Calculated properties

crystal  space group  case  method  remark  result
MgO  Fm-3m  Zn on Mg's site, charge +1, spin 1/2, about D2h symmetry, nucleus: Mg with 6 O at 2.06 to 2.23 Å, 2.23 Å from the atom with the most spin, mean of 2 alike  HSE06  the isotropic part lacks core polarization  isotropic ²⁵Mg hyperfine coupling a 1.59 MHz; axial ²⁵Mg hyperfine coupling b (A∥ = a + 2b) -0.28 MHz
WSe₂, 6 layers, stacking AbA BcB AbA BcB CaC BcB  -  stacking listed bottom to top, anions in uppercase  r2SCAN+rVV10  not checked against measurements  calculated band gap 1.21 eV
freestanding (112)-oriented tetragonal ZrO₂ (P42/nmc) thin film with a thickness of 8 cation layers  -  orientation given for a 3.6 × 3.6 × 5.2 Å bulk cell, 1 × 2 nitrogen atoms replacing 1 × 3 oxygen atoms per 37 Å² cell on each face  HSE06 on r2SCAN+rVV10 geometries  not checked against measurements; the bare film is only metastable; it may have no barrier to the lower form; only metastable  energy change from the bare film (per 3 O replaced by 2 N, taking up NH3 and giving off H2O, negative if favorable) 3.964 eV; change in ionisation energy from the bare film (from the bulk band edge, mean of both faces) -1.16 eV
amorphous In-Ga-Zn oxide (In:Ga:Zn = 2:1:2)  -  In atom (bonded to 5 O; to 6 O without the defect; 3.95 Å from the defect) at an O vacancy holding one H (charge +1; as H on metal; the missing O was bonded to 2 Ga and 1 Zn; nearest metals Ga at 1.7 Å, Zn at 2.1 Å, Ga at 2.8 Å, Zn at 2.9 Å and In at 3.4 Å)  HSE06 on r2SCAN geometries  such values missed their lab check, which had only other elements; a learned potential made the glass; includes a lasting rearrangement of the glass  quadrupole coupling C_Q of ¹¹⁵In 170 MHz
Si2N2O  Cmc21  vanadium (V, which isn't a vacancy) on Si's site, charge -1, spin 1, about C1 symmetry, nucleus: Si with 1 O at 1.64 Å and 3 N at 1.67 to 1.74 Å, 3.2 Å from the atom with the most spin  r2SCAN on HSE06 geometries  the isotropic part lacks core polarization  isotropic ²⁹Si hyperfine coupling a -13.5 MHz; axial ²⁹Si hyperfine coupling b (A∥ = a + 2b) -0.81 MHz
gas-phase reaction of Ir(hfac)(CO) with SiH₂Cl₂ to give IrH(SiHCl₂)(hfac)(CO)  -  hfac: hexafluoroacetylacetonate  PW6B95-D3(BJ)//ωB97X-D3(BJ)  the same calculation in ωB97M-V missed its lab check on transition metals' reaction enthalpies  reaction enthalpy at 298 K -260.8 kJ/mol
clean C54-TiSi₂(001)  -  N atom (in C6H18N3Ti; bonded to 2 C and Ti) of reacted TiCp(NMe2)3 (split into C6H18N3Ti (on Si and Ti) and C5H5 (on Ti)), adsorbate coverage of 0.64 per nm²  PBEsol ΔSCF on r2SCAN+rVV10 geometries  its lab check passed, but had no case like this; the thin slab distorts; the surface is metastable, as it has a lower form; other products may be lower; a charge-transfer final state, so the main line may lie higher  core-level N 1s binding energy (from the Fermi level, calibrated to one measured line) 398.04 eV
Co(0001) clean surface  -  reaction CCTBA → CO* + C11H10Co2O5* (dissociative adsorption), 0.84 nm² supercell  rev-vdW-DF2//r2SCAN+rVV10  not checked against measurements  adsorption energy before reaction (negative if bound) -2.69 eV; reaction energy (from the separated reactants to the product) -2.69 eV; reaction energy (from the separated reactants to the product, at the best site found) -4.48 eV
AlN(101̄0) passivated with a single NH₂ on every outermost Al and a single H on every outermost N  -  etch step *Al + *NH2 + HF(g) + NH3(g) → *Al-F + NH3(g) + NH3(g) (HF turning NH2 into NH3, with NH3 as the proton's relay), cell area 0.93 nm²  r2SCAN+rVV10  not checked against measurements; includes a rearrangement after desorption  desorption energy of both gaseous products 0.09 eV
alpha-quartz SiO2  P3221  Al on Si's site next to Hf on Si's site, charge 0, spin 1/2, about C1 symmetry, nucleus: O with 1 Si at 1.62 Å and 1 Al at 1.73 Å, 2.38 Å from the atom with the most spin  DD-PBE0 on HSE06 geometries  HSE06, which gave the structure, may spread the hole too far  isotropic ¹⁷O hyperfine coupling a -41.7 MHz; axial ¹⁷O hyperfine coupling b (A∥ = a + 2b) -32.4 MHz; quadrupole coupling eQVzz/h of ¹⁷O 3.00 MHz; net spin on the atom (in its Voronoi cell) 0.182 electrons
splitting of surface-bound OH into adsorbed hydrogen and oxygen atoms on Al/Ru-terminated RuAl(110)  -  -  harmonic transition-state theory on optB88-vdW//rev-vdW-DF2  the same calculation in rev-vdW-DF2 missed its lab check on barriers  log10 of the forward rate constant in s⁻¹ (200 °C) 5.5; log10 of the forward rate constant in s⁻¹ (300 °C) 6.8; log10 of the forward rate constant in s⁻¹ (400 °C) 7.6; log10 of the backward rate constant in s⁻¹ (300 °C, per site at unit coverages) 1.3
insertion NbCl₅(g) + SiHCl(g) → Nb(SiHCl₂)Cl₄(g)  -  -  r2SCAN-D4//ωB97X-D3(BJ)  the same calculation in ωB97M-V missed its lab check on transition metals' reaction enthalpies; an atom bridges the metal and another atom in the product  reaction enthalpy at 298 K -195.9 kJ/mol